First-principles data

crystal, symmetry, case, theory, remark, result
Y4PtGa12, Im-3m, -, r2SCAN meta-GGA, "metallic, and in good metals electrons carry most of the heat", electronic thermal conductivity by Wiedemann Franz at 300 K 26 W/(m K); bulk over shear modulus 1.43; longitudinal sound speed 4.83 km/s; transverse sound speed 2.91 km/s; mean sound speed 3.21 km/s; Debye temperature 361 K; minimum lattice thermal conductivity 0.85 W/(m K)
Sr2Mg4Au3In, P-4m2, -, r2SCAN meta-GGA, -, "electrons per atom (filled shells, Au 5d) 9.8; band centre from the Fermi level (filled shells, Au 5d) -4.85 eV; electrons per atom (filled shells, In 5s) 1.6; band centre from the Fermi level (filled shells, In 5s) -5.49 eV; electrons per atom (filled shells, In 5p) 3.3; band centre from the Fermi level (filled shells, In 5p) -2.06 eV"
Sr3Ni4Ga4, I-43m, -, r2SCAN meta-GGA, -, states at the Fermi level 0.48 per eV per atom
Ba3Cd2Sb4, C2/m, 121Sb Mössbauer resonance, r2SCAN+rVV10, -, mean isomer shift against InSb 0.43 mm/s